Pt$_{2}$AsP$_{3}$ (P2$_{1}$) by DFT-PBEsol -> incompressibility 185 GPa
TaRuAs (F$\bar{4}$3m) by PET-OMat-S (machine-learned potential) -> mean atomic volume 17.8 Å³ per atom
HfZrZnIn (I4/mmm), at 10 GPa by r2SCAN+D3(BJ)-ATM -> DOS within ~0.2 eV of E$_{F}$ 0.722 states/eV per atom
Ni3In (P63/mmc), +1.5% biaxial strain in the (11-20) plane by vdW-DF -> magnetization M 0.00 Bohr magnetons per atom
Ge3Sc2SeTe5 (R3m) by r2SCAN+rVV10 -> DOS within ~0.4 eV of E$_{F}$ 0.195 states/eV per atom
Ti$_{4}$AuC$_{2}$S (P$\bar{6}$m2), on the lattice of V4AuC2S by DFT-r2SCAN -> phonon-limited basal-plane resistivity at room temperature 55.10 uOhm cm, phonon-limited electrical resistivity ρ$_{c}$ at room temperature 64.46 uOhm cm, electron-phonon coupling constant λ 1.017, electron mean free path (EMFP) at room temperature 3.195 nm
Ta$_{2}$NiIrPt$_{2}$Zn$_{2}$ (C222) by HSEsol -> DOS within ~0.4 eV of E$_{F}$ 0.382 states/eV per atom, ΔE$_{mix}$ vs. I$\bar{4}$m2 TaIrPtZn and I$\bar{4}$m2 TaNiPtZn 12.56 meV/atom
CsRbLiInH$_{6}$ (P3m1), -0.8% biaxial strain in the (0001) plane by DFT-r2SCAN (remark: without LO-TO splitting) -> highest phonon wavenumber at q = 0 (without LO–TO splitting) 1379 cm^-1
MoW$_{3}$ (Immm) by r2SCAN+SOC -> mean atomic volume 15.9 Å³ per atom
TaW$_{3}$CN$_{3}$ (Pmm2) by r2SCAN+SOC -> theoretical energy band gap 0.00 eV
In$_{2}$GaAlO$_{6}$ (P$\bar{6}$m2) by DFT-PBEsol (remark: doubtful: two programs disagree under PBEsol) -> κ$_{ph}$ ∥ c at room temperature 18.57 W/mK
MgP$_{2}$ (I4$_{1}$22), on the lattice of MgAs2 by DFT-r2SCAN -> theoretical min. direct gap 1.355 eV